Formula  Symmetry  Theory  Computed excess of a free layer's least direct gap over its band gap [eV]  Depth of a free layer's highest filled level below the vacuum's [eV]  Step in the vacuum level across a free layer [eV]  Computed excess of a free layer's band gap over the crystal's [eV]  Net moment of a free layer [μB per nm²]
NbSeBr  P6_3mc, No. 186  optB86b-vdW  0.22  4.78  1.57  0.39  0